rev-vdW-DF2 predicts that CH3O(ads) on nitrogen-terminated ε-TaN(10-11) has a net QTAIM charge on the adsorbate of -0.64 e, an adsorption-induced work function change at a coverage of one adsorbate per 1.12 nm² of -0.39 eV and an ω_max of the adsorbate (harmonic) of 3024 cm-1.

DFT-HSE06 gives the Al–C complex (Al_Si–C_i) in 4H-SiC (4H polytype, charge 0, spin 1/2, on the quasi-cubic site of Si, about Cs symmetry, nucleus: Al with 5 C at 1.94 to 2.17 Å, part of the defect, 2.17 Å from the atom with the most spin) (remark: the isotropic part lacks core polarization) a ²⁷Al isotropic hyperfine coupling constant of -6.20 MHz and a ²⁷Al anisotropic hyperfine constant b (A∥ = a + 2b) of -0.31 MHz.

HSE06 on r²SCAN geometries predicts that an O atom (bonded to 1 Ga and 2 Zn; 2.68 Å from the defect) at an O vacancy holding one H (charge -1; as H on metal; the missing O was bonded to 1 Ga and 2 Zn; nearest metals Zn at 1.3 Å, Zn at 1.6 Å, Ga at 1.7 Å, In at 3.1 Å and Zn at 3.5 Å) in low-density amorphous InGaZnO4 (5.24 g/cm³) (remark: such values missed their lab check; a learned potential made the glass; metals trap two of the electrons, and in HSE06 such forms are almost never as stable as charge +1) has a NQCC C_Q for ¹⁷O of 5.57 MHz.

PBE0-D3(BJ)//ωB97X-D3(BJ) gives the gas-phase dissociative ionization e⁻ + W(NMe2) → W + NMe2⁺ + 2 e⁻ (remark: not checked against measurements; includes a large, rough spin-orbit shift; a ground state's spin is unsure; the ion is taken intact, though it has a lower isomer) a minimum energy thermochemically required for the reaction at 0 K of 11.82 eV.

PBE0-D3(BJ)/SMD//B3LYP-D4 gives the aqueous cleavage of the Si-F bond of Si(OH)3-F by HO2⁻ (keeping its O-O bond) (explicit solvation by 3 further H2O, 1 mol dm⁻³ etchant, by an associative mechanism) (remark: this method missed its lab check; the change with temperature is unreliable) a base-10 logarithm of the per-bond Eyring rate in s⁻¹ at 80 °C and an etchant concentration of 1 mol L⁻¹ of 7.1.

ωB97M-V/SMD//B3LYP-D4 predicts that the transition state in the aqueous cleavage of the Hf-O bond of Hf(OH)3-OAl(OH)2(H2O) (a cluster model of doped or mixed HfO2) by water (3 further explicit waters, in pure water, hydrolysis; at this point: Hf-O breaks) has a WBI of the Hf–O bond to the leaving group of 0.05, a partial charge on the central Hf from IAO population analysis of 1.82 e and an intrinsic atomic orbital (IAO) charge of the departing oxygen of -0.93 e.

PBE0-D3(BJ)//ωB97X-D3(BJ) predicts that the gas-phase ion-pair formation e⁻ + Ru(allyl)(CO)3 → Ru(allyl)(CO)2⁻ + CO⁺ + e⁻ (remark: not checked against measurements) has a minimum energy thermochemically required for the reaction at 0 K of 13.54 eV.

scalar-relativistic r²SCAN gives an isolated neutral H–Rh atom pair (different orbitals for different spins, lowest state found) an expectation value of the total spin-squared operator S² at r = 0.05 Å of 0.00, an expectation value of the total spin-squared operator S² at r = 0.07 Å of 0.00, an expectation value of the total spin-squared operator S² at r = 0.1 Å of 0.00, an expectation value of the total spin-squared operator S² at r = 0.125 Å of 0.00, an expectation value of the total spin-squared operator S² at r = 0.15 Å of 0.00 and an expectation value of the total spin-squared operator S² at r = 0.2 Å of 0.00.

DFT-HSE06 gives a S atom occupying an O lattice site (S_O) in α-quartz SiO2 (overall spin moment 1 μB when the defect charge is +1, 0 μB when it is 0) an offset ΔQ of the potential energy curve minima for charge states +1 and 0 of 1.78 amu^½ Å and a largest shift in atomic position between the relaxed +1 and 0 charge states of 0.12 Å.

r²SCAN+rVV10 gives BMe3 adsorbed on Si(100)-(2×1), with one H on each dimer atom (molecularly adsorbed at 0.85 per nm²) a nearest nonbonded approach of adsorbate B to surface H of 2.47 Å and a largest change in carbon-hydrogen bond length on adsorption of 0.010 Å.

ωB97M-V/SMD//B3LYP-D4 with 12 explicit outer waters gives aqueous [Co(CH2N5)2(H2O)4] (octahedral, quartet, ligand bound by 2 ring N; ligand, in any protonation state: 5-aminotetrazolate) a summed IAO partial charge of the outer waters of -0.08 e.

transition-state theory on rev-vdW-DF2//r²SCAN+rVV10 predicts that HfCl4 adsorbed on TiN(111) covered by a complete O layer continuing the N sublattice, with H on one third of the O atoms (at a gas pressure of 10 Pa, in a 0.93 nm² simulation cell) (remark: not checked against measurements; includes a surface proton's move) has a log10(θ) at adsorption-desorption equilibrium for the intact molecule, 250 °C, reactions ignored of -3.5.

PBE0-D3(BJ) predicts that gaseous MgCp2 has a coordination bond length Mg-C, central atom to ligand of 2.323 Å, an IAO atomic charge at the Mg centre of 1.79 e and a Q_Bader of the central Mg of 1.71 e.

r²SCAN-D4//ωB97X-D3(BJ) predicts that the gas-phase DEA reaction e⁻ + SeO → Se⁻ + O (remark: not checked against measurements) has a minimum energy thermochemically required for the reaction at 0 K of 2.60 eV.

LAK gives LaRe2Si2 (No. 74) (r²SCAN geometry, a < b < c setting) a ballistic-limit conductance per cross-sectional area, current crossing the (111) plane of 0.271 ×10¹⁵ S/m².

HSE06-D3(BJ)//r²SCAN+rVV10 gives the reaction Ni(py)2* + 2 Cl* → NiCl2(py)2(g) (py = pyridine) at the added Ni atom (originally bonded to 4 Cl) on NiCl2(10-14) with an extra NiCl2 formula unit (1.44 nm² surface cell) (remark: not checked against measurements; a structure isn't fully relaxed; another spin state is close in energy) an energy to desorb the etch product of 1.94 eV.